Y3Co2Sn4 (P-6) by AM05 (remark: doubtful: it includes the strain energy of another functional's geometry) → heat of formation -0.56 eV atom⁻¹
GeO2 (C2/m) by HSE → heat of formation -1.65 eV atom⁻¹ [expt.: GeO2 (phase not stated): formation enthalpy -2.004 eV/atom (298 K)]
TaNbN2 (P-3m1) by GGA-PBEsol → heat of formation -1.19 eV atom⁻¹
SrCaPd2Al4Si2 (C2) by r2SCAN+SOC (remark: doubtful: it includes the strain energy of another functional's geometry) → heat of formation -0.60 eV atom⁻¹